First-principles data

We ran rev-vdW-DF2 on CH$_{2}$CCCHCHCHC(ads) on Rh(211) and found that its shortest C-Rh distance (adsorbate C, surface Rh) is 1.98 Å and its maximum C–C bond distance in the adsorbate is 1.45 Å.